YRhPtAu in Pmmm by HSE06 hybrid DFT -> volume 17.3 Å³/atom
KGaSi in P-6m2 by PBEsol+D3(BJ) -> volume 25.7 Å³/atom
CuHg₂InSe₄ in I-4, +1% biaxial strain in the (001) plane by vdW-DF-C09 -> volume 27.2 Å³/atom
CoPdSi₄ in R-3m by HSEsol+SOC -> volume 13.6 Å³/atom
SrPt3Si2 in P6/mmm by r2SCAN meta-GGA -> volume 17.6 Å³/atom
ordered Hg₀.₂₅Mg₀.₇₅Te₀.₇₅Se₀.₂₅ in Pm by DFT-LDA -> volume 30.7 Å³/atom
Na₄Au₂PBi in Amm2 by TPSS -> volume 24.7 Å³/atom
Mg₂Cd₄S₅Se in Pmm2 by MACE-MPA-0 (machine-learned potential) -> volume 20.4 Å³/atom
Hf₂SnZrSe₈ in P3m1 by r2SCAN+rVV10 -> volume 25.6 Å³/atom
Mg₂Bi₂O₇ in C2/m by MACE-MPA-0 (machine-learned potential) -> volume 15.6 Å³/atom
barium metasilicate in R-3m, -4.5% uniaxial strain along [1-100] by AM05 -> volume 11.5 Å³/atom
BaTiN₂ in I-42d by r2SCAN meta-GGA -> volume 17.1 Å³/atom
CuInSSe in I212121, -0.75% uniaxial strain along [001] by GGA-PBEsol -> volume 22.3 Å³/atom
Si3CSn2 in Imm2 by HSE12 -> volume 20.4 Å³/atom
MgPbSSe in C2/m by r2SCAN+rVV10+SOC -> volume 23.1 Å³/atom
Ba2IrZnN in P4/mmm by optB88-vdW -> volume 25.1 Å³/atom